Calculated properties

crystal  symmetry  system  functional  remark  result
θ-Al2O3  C2/m  interstitial H next to interstitial H, charge +1, spin 1/2, about C1 symmetry, nucleus: H with 1 O at 0.97 Å, part of the defect, 2.94 Å from the atom with the most spin  HSE06 hybrid DFT  this charge is never the stable one  smallest-magnitude principal value of the ¹H hyperfine tensor -1.93 MHz; ¹H hyperfine parameter A2 (principal values ordered by magnitude) -2.26 MHz; largest-magnitude principal value of the ¹H hyperfine tensor 4.45 MHz
tetragonal HfO₂  -  vanadium replacing hafnium  DD-RSH-CAM  not converged with the cell's size; less sure for a partly filled d or f shell; this method missed its lab check  E(-2/-3) - E_VBM 6.33 eV; E_CBM - E(-2/-3) 1.01 eV
Zn 6-mer on clean Ge(100) reconstructed p(2×2) with buckled dimers  -  most stable flat-lying geometry  r2SCAN+rVV10  -  shortest intracluster Zn–Zn distance 2.43 Å; d_min to surface Ge 2.42 Å; net atomic charge summed over the cluster, Bader method 1.17 e; sum of the Hirshfeld spin moments of the cluster atoms 0.0 μB; adhesion energy relative to the free cluster frozen in its supported geometry (positive = bound) 8.55 eV
alpha-quartz GeO2  P3121  N on O's site next to Y on Ge's site, charge 0, spin 1, about C1 symmetry, nucleus: O with 2 Ge at 1.74 Å, 3.03 Å from the atom with the most spin  HSE06 hybrid DFT  -  oxygen-17 hyperfine interaction tensor eigenvalue closest to zero -3.01 MHz; intermediate-magnitude principal value of the ¹⁷O hyperfine tensor -3.09 MHz; oxygen-17 hyperfine interaction tensor eigenvalue farthest from zero -6.26 MHz; A_iso^core(¹⁷O) 0.57 MHz
orthorhombic iridium silicide IrSi  Pnma  free-standing wire, 1.33 nm across and running along [010],, wire stoichiometry Ir₁₆Si₁₆, 32 atoms in the 1D unit cell, temperature 300 K, axial current flow  r2SCAN meta-GGA  not checked against measurements  ballistic conductance at E − EF = -0.2 eV 11.3 G₀; ballistic conductance at E − EF = -0.1 eV 11.4 G₀; ballistic conductance at E − EF = +0.1 eV 12.0 G₀; ballistic conductance at E − EF = +0.2 eV 11.2 G₀
dimerized (100) surface of Si₀.₅Ge₀.₅ with (2×1) periodicity and one hydrogen atom adsorbed on each dimer atom  -  In atom (in C2H6In; bonded to 2 C, and to Si of the surface) of the adsorbed product of the step Si-H* + InMe3 → Si-InMe2* + CH4, surface coverage 0.82 nm⁻²  PBEsol ΔSCF on r2SCAN+rVV10 geometries  its lab check passed, but had no case like this; one random arrangement of the alloy; its calibration, in a metal, may not carry over; the product may have lower forms  binding energy Eb of the indium 3d5/2 level with respect to the vacuum level of the surface without adsorbates (calibrated to one measured line) 449.09 eV
alpha-quartz SiO₂  -  Ga_Si-Liᵢ, charge 0, atom: Li with 4 O at 1.91 to 2.00 Å and 1 Si at 2.61 Å, part of the defect  PBEsol ΔSCF on r2SCAN geometries  such values missed their lab check, which had only other elements  Li 1s binding energy minus that of interstitial lithium in charge state +1 -1.57 eV
amorphous indium-gallium oxide (1:2 In:Ga)  -  In atom (bonded to 6 O; to 5 O without the defect; 3.37 Å from the defect) at an O vacancy (charge +2; the missing O was bonded to 2 Ga; nearest metals Ga at 2.2 Å, Ga at 2.7 Å, Ga at 2.9 Å, In at 3.4 Å and In at 3.5 Å)  LAK on r2SCAN geometries  such values missed their lab check, which had only other elements; a learned potential made the glass  nuclear quadrupole interaction constant C_Q(¹¹⁵In) 223 MHz